Computed values

Within HISS, interstitial hydrogen near the interface of a HfO2/SiO2 stack on Si0.75Ge0.25(001) strained to the Si lattice (1.6 Å into the amorphous SiO2 from interface 1, the upper (001) face of Si0.75Ge0.25 against SiO2, bonded to 1 O at charge +1, bonded to 1 Si at charge -1) (remark: one site in one model; a lower state of another sort isn't counted; its depth differs with its charge; the same calculation in HSE06 missed its lab check) is found to have a trap energy ET − EV for the +1/-1 transition, with respect to the Si0.75Ge0.25 valence band of 0.06 eV.